Computed values

We ran BEEF-vdW on a (110) surface slab of Au2AgZn (~10 Å thick, outermost Ag replaced by In) and found that its calculated band gap E_g is 0.00 eV. We ran DFT-PBEsol on monoclinic Cu2ZrSTe2 (space group C2/m, #12) and found that its G_H is 22.37 GPa, its Hill-averaged Young's modulus is 58.49 GPa, its polycrystalline Poisson's ratio ν (Hill average) is 0.307, its aggregate compressional wave velocity V_P is 3.595 km/s, its speed of sound (shear waves, polycrystal) is 1.897 km/s and its Debye temperature (elastic) is 223.6 K. When a tin atom occupying a phosphorus lattice site (site 2 of 2) in monoclinic Al7P4As3 (space group C2, #5) (1 in every 8 substituted) is calculated with DFT-r2SCAN, the substitution energy E_sub is 3.18 eV. When a phosphorus atom occupying a molybdenum lattice site in tetragonal BaMoO4 (1 in every 4 substituted) is calculated with DFT-HSE06, the substitution energy E_sub is 1.21 eV. When a palladium atom occupying a manganese lattice site in Heusler Co2MnGa (1 in every 8 substituted) is calculated with MACE-MPA-0 (machine-learned potential), the substitution energy E_sub is 1.05 eV. We ran DFT-HSE06 on the (110) tetragonal Zr8Sn surface (space group I4/mmm, #139) (6.8 Å thick film) and found that its WF is 3.80 eV. When a neutral oxygen vacancy defect (3-fold site) in orthorhombic Cs2ZrO3 (space group Cmcm, #63) (36-atom cell, chemical potentials of the pure elements) is calculated with MACE-MPA-0 (machine-learned potential), the energy of formation is 6.18 eV. We ran SevenNet-0 (machine-learned potential) on neutral oxygen in an interstitial position in tetragonal Sc2HfZr4Ti (space group P4/mmm, #123) (32-atom cell, chemical potentials of the pure elements) and found that its energy of formation is -3.82 eV. We ran DFT-r2SCAN on a neutral aluminum vacancy defect (site 1 of 3) in rhombohedral GaAl7As4Sb4 (space group R3, #146) (32-atom cell, chemical potentials of the pure elements) and found that its energy of formation is 2.34 eV. When a scandium atom occupying an indium lattice site in pyrochlore In2Ge2O7 (1 in every 8 substituted) is calculated with r²SCAN+D3(BJ), the substitution energy E_sub is -5.02 eV. When the (110) tetragonal CaLa surface (space group P4/nmm, #129) (7.9 Å thick film) is calculated with DFT-PBEsol, the N(E) within ~0.2 eV of E_F is 1.442 states/eV per atom. We ran DFT-r2SCAN on a tungsten atom occupying a titanium lattice site in L12 TiPt3 (1 in every 8 substituted) (remark: doubtful) and found that its N(E) within ~0.4 eV of E_F is 0.864 states/eV per atom. When the (100) surface of AgCuAl (space group I4mm) (6.3 Å film) is calculated with DFT-r2SCAN, the WF is 3.96 eV. We ran DFT-PBEsol on an erbium atom occupying a gadolinium lattice site (site 2 of 2) in cubic Gd2O3 (1 in every 16 substituted) and found that its unit cell dimension a is 10.71 angstrom, its avg. dopant–NN distance (6 neighbors) is 2.269 angstrom and its change in average atomic volume is -0.438 %. When RhAg3Zn4 (space group P4/mmm) is calculated with DFT-HSE06, the calculated band gap E_g is 0.00 eV. We ran PET-MAD-S 1.6 (machine-learned potential) on monoclinic TaNb2W8 (space group C2/m, #12) and found that its bulk elastic modulus is 202 GPa. We ran revTPSS on beta-quartz GeO2 and found that its electron effective mass is 0.39 m_e. When Ge substituting for P (site 2 of 2) in GaAl6P4As3 (space group Imm2) (1 in 8) is calculated with DFT-PBEsol, the substitution energy E_sub is 2.20 eV. When a hafnium atom occupying a potassium lattice site in MgZn2-type KAg2 (1 in every 12 substituted) is calculated with DFT-HSE06, the N(E) within ~0.4 eV of E_F is 0.331 states/eV per atom. When the (11-20) trigonal ordered AlP0.25As0.75 surface (space group P3m1, #156) (7.9 Å thick film) is calculated with DFT-PBEsol, the surface energy γ is 0.75 J m-2. We ran DFT-PBEsol on a neutral palladium vacancy defect (site 4 of 4) in tetragonal Mg2TaPd9 (space group P4/mmm, #123) (24-atom supercell) and found that its N(E) within ~0.4 eV of E_F is 0.672 states/eV per atom. When CsK2I2Br (space group Cmmm) is calculated with DFT-PBEsol, the mean clamped-ion dielectric constant is 2.798 and the static refractive index n(0) averaged over directions is 1.673. When the (100) tetragonal Ag5Cu3 surface (space group I4mm, #107) (5.9 Å thick film) is calculated with DFT-r2SCAN, the mean nearest-neighbor separation is 2.608 angstrom, the height difference between the highest and lowest nuclei in the film is 4.219 angstrom and the minimum atomic pair distance r_min is 2.446 angstrom. We ran PET-OMat-S (machine-learned potential) on TiTaGe (space group I4/mmm) and found that its elastic stiffness coefficient c44 is 29.21 GPa and its polycrystalline Poisson's ratio ν (Hill average) is 0.390.